Calculated properties

According to HSE06 on r2SCAN geometries, an O atom (bonded to 3 In and 1 Zn; 3.34 Å from the defect) at interstitial H (charge +1; as a hydroxyl; nearest metals Zn at 2.4 Å, In at 2.5 Å, In at 2.7 Å, In at 2.7 Å and Zn at 3.6 Å) in amorphous InGaZnO4 of low density (5.24 g/cm³) (remark: such values missed their lab check; a learned potential made the glass) has a ¹⁷O quadrupole coupling constant (C_Q) of -3.69 MHz.
According to LAK on r2SCAN geometries, an O atom (bonded to 3 In and 1 Zn at 2.06 to 2.21 Å) in amorphous In-Ga-Zn-O (In:Ga:Zn = 4:2:3) (defect-free, quenched sample 5) (remark: such values missed their lab check; a learned potential made the glass) has a ¹⁷O quadrupole coupling constant (C_Q) of -1.89 MHz.
According to HSE06 on r2SCAN geometries, an O atom (bonded to 3 In; 3.12 Å from the defect) at an O vacancy holding two H (charge +2; as one H on metal and a hydroxyl; the missing O was bonded to 4 In; nearest metals In at 2.0 Å, In at 2.3 Å, In at 2.4 Å, In at 2.7 Å and In at 3.6 Å) in amorphous In-Ga-Zn oxide (In:Ga:Zn = 2:1:1) (remark: such values missed their lab check; a learned potential made the glass) has a ¹⁷O quadrupole coupling constant (C_Q) of 5.10 MHz.
According to r2SCAN with semicore states, an O atom (bonded to 1 In, 1 Ga and 2 Zn at 1.86 to 2.13 Å) in amorphous In-Ga-Zn-O (In:Ga:Zn = 1:1:2) (defect-free, quenched sample 4) (remark: such values missed their lab check; a learned potential made the glass) has a ¹⁷O quadrupole coupling constant (C_Q) of 3.68 MHz.
According to r2SCAN, an O atom (bonded to 2 In and 1 Ga; 3.51 Å from the defect) at an O vacancy (charge +2; the missing O was bonded to 2 In and 1 Ga; nearest metals In at 2.2 Å, In at 2.4 Å, Ga at 2.8 Å, Ga at 3.1 Å and Ga at 3.4 Å) in amorphous In-Ga oxide (In:Ga = 1:1) (remark: such values missed their lab check; a learned potential made the glass; includes a lasting rearrangement of the glass) has a ¹⁷O quadrupole coupling constant (C_Q) of 5.74 MHz and an asymmetry parameter η of the electric field gradient tensor of 0.40.
According to LAK on r2SCAN geometries, an O atom (bonded to 2 Ga and 1 Zn; 3.64 Å from the defect) at interstitial H (charge +1; as a hydroxyl; nearest metals Zn at 2.4 Å, Ga at 2.4 Å, In at 2.7 Å, Zn at 3.1 Å and In at 3.1 Å) in amorphous In-Ga-Zn oxide (In:Ga:Zn = 1:3:2) (remark: such values missed their lab check; a learned potential made the glass) has a ¹⁷O quadrupole coupling constant (C_Q) of 5.21 MHz.
According to r2SCAN, an O atom (bonded to 3 In; to 2 In and 1 Zn without the defect; 2.71 Å from the defect) at interstitial H (charge -1; as H on metal; nearest metals Zn at 1.6 Å, In at 2.0 Å, Zn at 3.0 Å, Ga at 3.1 Å and Zn at 3.2 Å) in amorphous In-Ga-Zn oxide (In:Ga:Zn = 5:1:6) (remark: such values missed their lab check; a learned potential made the glass; usually not the lowest form at this charge) has a ¹⁷O quadrupole coupling constant (C_Q) of 2.83 MHz and an asymmetry parameter η of the electric field gradient tensor of 0.65.
At the HSE06 on r2SCAN geometries level, an O atom (bonded to 3 In and 1 Zn at 1.98 to 2.28 Å) in amorphous In-Zn-O with In:Zn = 1:1 (defect-free, quenched sample 1) (remark: such values missed their lab check; a learned potential made the glass) shows a ¹⁷O quadrupole coupling constant (C_Q) of 1.94 MHz.
According to r2SCAN, an O atom (bonded to 2 In and 2 Zn; 3.81 Å from the defect) at an O vacancy holding two H (charge +2; as one H on metal and a hydroxyl; the missing O was bonded to 2 In and 2 Zn; nearest metals Zn at 1.8 Å, Zn at 2.3 Å, In at 2.5 Å, In at 2.6 Å and Zn at 2.8 Å) in amorphous In-Zn-O with In:Zn = 1:3 (remark: such values missed their lab check; a learned potential made the glass) has a ¹⁷O quadrupole coupling constant (C_Q) of 2.02 MHz and an asymmetry parameter η of the electric field gradient tensor of 0.45.
At the r2SCAN level, an O atom (bonded to 1 In, 2 Ga and 1 Zn at 1.85 to 2.15 Å) in amorphous In-Ga-Zn-O (In:Ga:Zn = 2:3:1) (defect-free, quenched sample 1) (remark: such values missed their lab check; a learned potential made the glass) shows a ¹⁷O quadrupole coupling constant (C_Q) of 2.74 MHz and an asymmetry parameter η of the electric field gradient tensor of 0.61.
According to LAK on r2SCAN geometries, an O atom (bonded to 1 In, 1 Ga and 1 Zn at 1.83 to 2.12 Å) in amorphous In-Ga-Zn-O (In:Ga:Zn = 4:1:1) (defect-free, quenched sample 1) (remark: such values missed their lab check; a learned potential made the glass) has a ¹⁷O quadrupole coupling constant (C_Q) of 4.29 MHz.
At the HSE06 on r2SCAN geometries level, an O atom (bonded to 2 In and 1 Ga; 2.76 Å from the defect) at interstitial H (charge -1; as H on metal; nearest metals Zn at 1.7 Å, In at 2.0 Å, In at 2.6 Å, Zn at 3.0 Å and Ga at 3.1 Å) in amorphous In-Ga-Zn-O (In:Ga:Zn = 1:2:1) (remark: such values missed their lab check; a learned potential made the glass; usually not the lowest form at this charge) shows a ¹⁷O quadrupole coupling constant (C_Q) of 4.59 MHz.